Simulation summary

CH₃C(C)CHC(C)CH₃(ads) → CH₃C(C)CHC(C)CH₂(ads) + H(ads) on the Ru(0001) surface was studied in harmonic transition-state theory on rev-vdW-DF2 (remark: this method missed its lab check on barriers), where its log10 k_fwd (s⁻¹) at 200 °C equals 3.5, its log10 k_fwd (s⁻¹) at 300 °C equals 5.1, its log10 k_fwd (s⁻¹) at 400 °C equals 6.3 and its log10 of the reverse rate constant in s⁻¹ at 300 °C, per site at unit coverages equals 5.2.
Within harmonic transition-state theory on optB88-vdW//rev-vdW-DF2, CH₃OH(ads) → CH₂OH(ads) + H(ads) on the W(110) surface (remark: the same calculation in rev-vdW-DF2 missed its lab check on barriers) is found to have a log10 k_fwd (s⁻¹) at 200 °C of 4.7, a log10 k_fwd (s⁻¹) at 300 °C of 6.0, a log10 k_fwd (s⁻¹) at 400 °C of 6.9, a log10 of the reverse rate constant in s⁻¹ at 300 °C, per site at unit coverages of 1.5 and a log10 of the reaction probability per gas-surface collision at 300 °C of -2.5.
Within harmonic transition-state theory on optB88-vdW//rev-vdW-DF2, CH₃CH₂CHC(ads) → CH₃CHCHC(ads) + H(ads) on the Rh(211) surface (remark: the same calculation in rev-vdW-DF2 missed its lab check on barriers) is found to have a log10 k_fwd (s⁻¹) at 200 °C of 10.9, a log10 k_fwd (s⁻¹) at 300 °C of 11.1, a log10 k_fwd (s⁻¹) at 400 °C of 11.4 and a log10 of the reverse rate constant in s⁻¹ at 300 °C, per site at unit coverages of 6.8.
AlClF₂* dissociation to AlF₂* + Cl* on the NiAl(110) surface exposing both Al and Ni was studied in harmonic transition-state theory on optB88-vdW//rev-vdW-DF2 (remark: the same calculation in rev-vdW-DF2 missed its lab check on barriers; the saddle has no imaginary mode on a rigid slab), where its log10 k_fwd (s⁻¹) at 200 °C equals 6.6, its log10 k_fwd (s⁻¹) at 300 °C equals 7.7, its log10 k_fwd (s⁻¹) at 400 °C equals 8.5, its log10 of the reverse rate constant in s⁻¹ at 300 °C, per site at unit coverages equals 11.6 and its log10 of the reaction probability per gas-surface collision at 300 °C equals 0.0.
Within harmonic transition-state theory on RPBE//rev-vdW-DF2, CH₃CC(a) → CH₃C(a) + C(a) on the iridium (111) surface (remark: the saddle has no imaginary mode on a rigid slab; the barrier may be too low, as DFT didn't follow the whole path) is found to have a log10 k_fwd (s⁻¹) at 200 °C of 5.1, a log10 k_fwd (s⁻¹) at 300 °C of 6.4, a log10 k_fwd (s⁻¹) at 400 °C of 7.4 and a log10 of the reverse rate constant in s⁻¹ at 300 °C, per site at unit coverages of 0.8.
Within harmonic transition-state theory on optB88-vdW//rev-vdW-DF2, CH₃NCH₂* → CH₃NCH* + H* on Si-terminated HfSi(210) (b < c < a) (remark: the same calculation in rev-vdW-DF2 missed its lab check on barriers) is found to have a log10 k_fwd (s⁻¹) at 200 °C of 8.2, a log10 k_fwd (s⁻¹) at 300 °C of 9.1, a log10 k_fwd (s⁻¹) at 400 °C of 9.8, a log10 of the reverse rate constant in s⁻¹ at 300 °C, per site at unit coverages of 8.5 and a log10 of the reaction probability per gas-surface collision at 300 °C of 0.0.
Within harmonic transition-state theory on optB88-vdW//rev-vdW-DF2, CH₂C(O)CHC(O)O(ads) → CH₂C(O)CHCO(ads) + O(ads) on the Cu(111) surface (remark: the same calculation in rev-vdW-DF2 missed its lab check on barriers) is found to have a log10 k_fwd (s⁻¹) at 200 °C of 2.9, a log10 k_fwd (s⁻¹) at 300 °C of 4.8, a log10 k_fwd (s⁻¹) at 400 °C of 6.1 and a log10 of the reverse rate constant in s⁻¹ at 300 °C, per site at unit coverages of 11.0.
the reaction CH₂CCCCH* + O* → CHCCCCH* + OH* on the Mo(110) surface was studied in harmonic transition-state theory on rev-vdW-DF2 (remark: this method missed its lab check on barriers), where its log₁₀(k1/s⁻¹), forward step, per site with θ = 1 for each adsorbed reactant, T = 200 °C equals -1.4, its log₁₀(k1/s⁻¹), forward step, per site with θ = 1 for each adsorbed reactant, T = 300 °C equals 1.1, its log₁₀(k1/s⁻¹), forward step, per site with θ = 1 for each adsorbed reactant, T = 400 °C equals 2.8 and its log10 of the reverse rate constant in s⁻¹ at 300 °C, per site at unit coverages equals 6.7.
Within harmonic transition-state theory on rev-vdW-DF2, the reaction CH₃N(C)CH₂CNCH₂* + O* → CH₃N(C)CH₂CNCH* + OH* on the Ni(111) surface (remark: this method missed its lab check on barriers) is found to have a log₁₀(k1/s⁻¹), forward step, per site with θ = 1 for each adsorbed reactant, T = 200 °C of -0.3, a log₁₀(k1/s⁻¹), forward step, per site with θ = 1 for each adsorbed reactant, T = 300 °C of 2.1, a log₁₀(k1/s⁻¹), forward step, per site with θ = 1 for each adsorbed reactant, T = 400 °C of 3.8 and a log10 of the reverse rate constant in s⁻¹ at 300 °C, per site at unit coverages of 2.4.
Within harmonic transition-state theory on RPBE//rev-vdW-DF2, the surface reaction CHCC_ads → CH_ads + C2_ads at the Co/Si-terminated (110) surface of CoSi₂ is found to have a log10 k_fwd (s⁻¹) at 200 °C of -3.6, a log10 k_fwd (s⁻¹) at 300 °C of -0.7, a log10 k_fwd (s⁻¹) at 400 °C of 1.3 and a log10 of the reverse rate constant in s⁻¹ at 300 °C, per site at unit coverages of 2.9.
SiClI₂_ad → SiI₂_ad + Cl_ad on δ-Ni₂Si (100) (Ni-terminated, axes b < a < c) was studied in harmonic transition-state theory on optB88-vdW//rev-vdW-DF2 (remark: the same calculation in rev-vdW-DF2 missed its lab check on barriers; a bond is so stretched that an adsorbate may be little more than its pieces; the barrier may be far too high, as the path may not begin at the reactant's lowest pose), where its log10 k_fwd (s⁻¹) at 200 °C equals 6.0, its log10 k_fwd (s⁻¹) at 300 °C equals 7.2, its log10 k_fwd (s⁻¹) at 400 °C equals 8.0 and its log10 of the reverse rate constant in s⁻¹ at 300 °C, per site at unit coverages equals 6.1.
Within harmonic transition-state theory on optB88-vdW//rev-vdW-DF2, the reaction SiF3I* → SiF3* + I* on Co/Si-terminated CoSi(100) (remark: the same calculation in rev-vdW-DF2 missed its lab check on barriers) is found to have a log10 k_fwd (s⁻¹) at 200 °C of 10.1, a log10 k_fwd (s⁻¹) at 300 °C of 10.5, a log10 k_fwd (s⁻¹) at 400 °C of 10.8, a log10 of the reverse rate constant in s⁻¹ at 300 °C, per site at unit coverages of -1.1 and a log10 of the reaction probability per gas-surface collision at 300 °C of -0.1.
CH₃OH(a) → CH₂OH(a) + H(a) on the Si-terminated (111) face of NiSi₂ was studied in harmonic transition-state theory on RPBE//rev-vdW-DF2, where its log10 k_fwd (s⁻¹) at 200 °C equals -3.9, its log10 k_fwd (s⁻¹) at 300 °C equals -1.1, its log10 k_fwd (s⁻¹) at 400 °C equals 1.0, its log10 of the reverse rate constant in s⁻¹ at 300 °C, per site at unit coverages equals -2.9 and its log10 of the reaction probability per gas-surface collision at 300 °C equals -17.8.
the reaction CH₃CH(CH₂)NC(CH₃)O* + O* → CH₃CH(CH)NC(CH₃)O* + OH* on the Co(0001) surface was studied in harmonic transition-state theory on r²SCAN+rVV10//rev-vdW-DF2 (remark: the same calculation in rev-vdW-DF2 missed its lab check on barriers), where its log₁₀(k1/s⁻¹), forward step, per site with θ = 1 for each adsorbed reactant, T = 200 °C equals 2.7, its log₁₀(k1/s⁻¹), forward step, per site with θ = 1 for each adsorbed reactant, T = 300 °C equals 4.6, its log₁₀(k1/s⁻¹), forward step, per site with θ = 1 for each adsorbed reactant, T = 400 °C equals 5.9 and its log10 of the reverse rate constant in s⁻¹ at 300 °C, per site at unit coverages equals 4.6.
surface decomposition of SiClI₃* to SiClI₂* + I* on the Si termination of tetragonal-phase MoSi₂(112) was studied in harmonic transition-state theory on rev-vdW-DF2 (remark: this method missed its lab check on barriers; an adsorbate has partly split; the saddle is mainly another motion than the bond's breaking; further bonds break past the saddle), where its log10 k_fwd (s⁻¹) at 200 °C equals 11.7, its log10 k_fwd (s⁻¹) at 300 °C equals 11.8 and its log10 k_fwd (s⁻¹) at 400 °C equals 12.0.
Within harmonic transition-state theory on rev-vdW-DF2, the reaction Al(C2H5)2(Cp)* → Al(C2H5)2* + (Cp)* on Al-terminated θ-CuAl2(001) (remark: this method missed its lab check on barriers) is found to have a log10 k_fwd (s⁻¹) at 200 °C of 10.7, a log10 k_fwd (s⁻¹) at 300 °C of 11.1, a log10 k_fwd (s⁻¹) at 400 °C of 11.5, a log10 of the reverse rate constant in s⁻¹ at 300 °C, per site at unit coverages of 6.3 and a log10 of the reaction probability per gas-surface collision at 300 °C of 0.0.
Within harmonic transition-state theory on optB88-vdW//rev-vdW-DF2, the reaction Ti(CH3C(CH2)CH3)CpCl2* → TiCpCl2* + CH3C(CH2)CH3* on Al-terminated γ-TiAl(110) (remark: the same calculation in rev-vdW-DF2 missed its lab check on barriers; no saddle, as the path falls straight to the products) is found to have a log10 k_fwd (s⁻¹) at 200 °C of 11.7, a log10 k_fwd (s⁻¹) at 300 °C of 12.0, a log10 k_fwd (s⁻¹) at 400 °C of 12.2 and a log10 of the reverse rate constant in s⁻¹ at 300 °C, per site at unit coverages of 1.9.
the reaction Ti(N(CH3)2)(Cp)* → Ti(Cp)* + N(CH3)2* on Si-terminated TiSi(210) (axes b < c < a) was studied in harmonic transition-state theory on RPBE//rev-vdW-DF2, where its log10 k_fwd (s⁻¹) at 200 °C equals 5.6, its log10 k_fwd (s⁻¹) at 300 °C equals 7.1, its log10 k_fwd (s⁻¹) at 400 °C equals 8.2 and its log10 of the reverse rate constant in s⁻¹ at 300 °C, per site at unit coverages equals 12.0.
TaNBr₃* → TaBr₃* + N* on ε-TaN(101̄1) (N-terminated) was studied in harmonic transition-state theory on RPBE//rev-vdW-DF2 (remark: the saddle has no imaginary mode on a rigid slab; the barrier may be too low, as DFT didn't follow the whole path), where its log10 k_fwd (s⁻¹) at 200 °C equals -5.7, its log10 k_fwd (s⁻¹) at 300 °C equals -2.5, its log10 k_fwd (s⁻¹) at 400 °C equals -0.2 and its log10 of the reverse rate constant in s⁻¹ at 300 °C, per site at unit coverages equals 7.4.
Within harmonic transition-state theory on optB88-vdW//rev-vdW-DF2, HCO(a) → CH(a) + O(a) on the Si-terminated (101̄2) face of TaSi₂ (remark: the same calculation in rev-vdW-DF2 missed its lab check on barriers) is found to have a log10 k_fwd (s⁻¹) at 200 °C of 11.3, a log10 k_fwd (s⁻¹) at 300 °C of 11.6 and a log10 k_fwd (s⁻¹) at 400 °C of 11.9.
Within harmonic transition-state theory on RPBE//rev-vdW-DF2, the reaction NH* + O* → OH* + N* on Si-terminated C49-TiSi2(021) (axes a < c < b) (remark: the barrier may be too low, as DFT didn't follow the whole path) is found to have a log₁₀(k1/s⁻¹), forward step, per site with θ = 1 for each adsorbed reactant, T = 200 °C of 2.6, a log₁₀(k1/s⁻¹), forward step, per site with θ = 1 for each adsorbed reactant, T = 300 °C of 4.4, a log₁₀(k1/s⁻¹), forward step, per site with θ = 1 for each adsorbed reactant, T = 400 °C of 5.7 and a log10 of the reverse rate constant in s⁻¹ at 300 °C, per site at unit coverages of 6.5.
Within harmonic transition-state theory on rev-vdW-DF2, the reaction Mo(NH2)F* → Mo(HF)(NH)* on Mo/N-terminated β-Mo2N(001) (remark: this method missed its lab check on barriers) is found to have a log10 k_fwd (s⁻¹) at 200 °C of -10.5, a log10 k_fwd (s⁻¹) at 300 °C of -6.0, a log10 k_fwd (s⁻¹) at 400 °C of -2.9 and a log10 kb(300 °C) in s⁻¹, backward reaction of 9.8.
SiH₃(a) → SiH₂(a) + H(a) on the Si-terminated (110) face of Mo₃Si was studied in harmonic transition-state theory on optB88-vdW//rev-vdW-DF2 (remark: the same calculation in rev-vdW-DF2 missed its lab check on barriers), where its log10 k_fwd (s⁻¹) at 200 °C equals 11.8, its log10 k_fwd (s⁻¹) at 300 °C equals 12.0 and its log10 k_fwd (s⁻¹) at 400 °C equals 12.2.
Within harmonic transition-state theory on r²SCAN+rVV10//rev-vdW-DF2, the reaction SiF2I* → SiFI* + F* on Si-terminated IrSi(011) (axes b < a < c) (remark: the same calculation in rev-vdW-DF2 missed its lab check on barriers) is found to have a log10 k_fwd (s⁻¹) at 200 °C of 8.0, a log10 k_fwd (s⁻¹) at 300 °C of 8.8, a log10 k_fwd (s⁻¹) at 400 °C of 9.4 and a log10 of the reverse rate constant in s⁻¹ at 300 °C, per site at unit coverages of 3.9.
Within harmonic transition-state theory on RPBE//rev-vdW-DF2, cyclo[CCCCHCHCH]* → CCHCHCHCC* on Al-terminated Al₃Ti(110) (remark: the saddle has no imaginary mode on a rigid slab) is found to have a log10 k_fwd (s⁻¹) at 200 °C of -0.8, a log10 k_fwd (s⁻¹) at 300 °C of 1.6, a log10 k_fwd (s⁻¹) at 400 °C of 3.3 and a log10 kb(300 °C) in s⁻¹, backward reaction of 9.2.
Within harmonic transition-state theory on r²SCAN+rVV10//rev-vdW-DF2, *AlH(CH₃)₂Cl + *RuCl(CO)₃ → *Al(CH₃)₂Cl + *RuHCl(CO)₃ on Al-terminated RuAl(100) (remark: the same calculation in rev-vdW-DF2 missed its lab check on barriers; no saddle, as the path falls straight to the products) is found to have a log₁₀(k1/s⁻¹), forward step, per site with θ = 1 for each adsorbed reactant, T = 200 °C of -0.2, a log₁₀(k1/s⁻¹), forward step, per site with θ = 1 for each adsorbed reactant, T = 300 °C of 2.1, a log₁₀(k1/s⁻¹), forward step, per site with θ = 1 for each adsorbed reactant, T = 400 °C of 3.7 and a log10 of the reverse rate constant in s⁻¹ at 300 °C, per site at unit coverages of 5.8.
Within harmonic transition-state theory on optB88-vdW//rev-vdW-DF2, dissociation of adsorbed Hf(NH₂) into Hf* and NH₂* on Hf/N-terminated HfN(100) (remark: the same calculation in rev-vdW-DF2 missed its lab check on barriers; the program warned about an electronic state) is found to have a log10 k_fwd (s⁻¹) at 200 °C of 0.5, a log10 k_fwd (s⁻¹) at 300 °C of 2.6, a log10 k_fwd (s⁻¹) at 400 °C of 4.2 and a log10 of the reverse rate constant in s⁻¹ at 300 °C, per site at unit coverages of 11.4.
Within harmonic transition-state theory on r²SCAN+rVV10//rev-vdW-DF2, the reaction Ti(N(CH3)2)2(NH2)(Cp)* + H* → Ti(N(CH3)2)(NH2)(Cp)* + HN(CH3)2* on N/Ti-terminated TiN(100) (remark: the same calculation in rev-vdW-DF2 missed its lab check on barriers) is found to have a log₁₀(k1/s⁻¹), forward step, per site with θ = 1 for each adsorbed reactant, T = 200 °C of -0.1, a log₁₀(k1/s⁻¹), forward step, per site with θ = 1 for each adsorbed reactant, T = 300 °C of 2.3, a log₁₀(k1/s⁻¹), forward step, per site with θ = 1 for each adsorbed reactant, T = 400 °C of 4.0 and a log10 of the reverse rate constant in s⁻¹ at 300 °C, per site at unit coverages of -6.0.
Within harmonic transition-state theory on rev-vdW-DF2, SiH₃I(ads) → SiH₃(ads) + I(ads) on Si-terminated RhSi(011) (MnP type, axes b < a < c) (remark: this method missed its lab check on barriers; a pose with a barely broken bond is lower; no saddle was found on the path) is found to have a log10 k_fwd (s⁻¹) at 200 °C of 10.8, a log10 k_fwd (s⁻¹) at 300 °C of 11.5 and a log10 k_fwd (s⁻¹) at 400 °C of 12.0.
Within harmonic transition-state theory on r²SCAN+rVV10//rev-vdW-DF2, *Al(CH₃)Br → *AlBr + *CH₃ on the Al-terminated (110) facet of Al₃Ta (remark: the same calculation in rev-vdW-DF2 missed its lab check on barriers; the saddle has no imaginary mode on a rigid slab) is found to have a log10 k_fwd (s⁻¹) at 200 °C of 4.1, a log10 k_fwd (s⁻¹) at 300 °C of 5.8 and a log10 k_fwd (s⁻¹) at 400 °C of 6.8.
Within harmonic transition-state theory on rev-vdW-DF2, CH₃CH(CH₃)NCCH₃* dissociation to CH₃CH(CH₃)NCCH₂* + H* on the NiSi(111) surface exposing both Ni and Si (remark: this method missed its lab check on barriers) is found to have a log10 k_fwd (s⁻¹) at 200 °C of 1.8, a log10 k_fwd (s⁻¹) at 300 °C of 3.7, a log10 k_fwd (s⁻¹) at 400 °C of 5.0 and a log10 of the reverse rate constant in s⁻¹ at 300 °C, per site at unit coverages of 3.5.
the dissociation of Al(CH₃CH(CH₂)CH₃)3Cl* into Al(CH₃CH(CH₂)CH₃)3* and Cl* on Al/Rh-terminated RhAl(110) was studied in harmonic transition-state theory on RPBE//rev-vdW-DF2 (remark: the barrier may be too low, as DFT didn't follow the whole path), where its log10 k_fwd (s⁻¹) at 200 °C equals 9.8, its log10 k_fwd (s⁻¹) at 300 °C equals 10.5, its log10 k_fwd (s⁻¹) at 400 °C equals 10.9 and its log10 of the reverse rate constant in s⁻¹ at 300 °C, per site at unit coverages equals 10.3.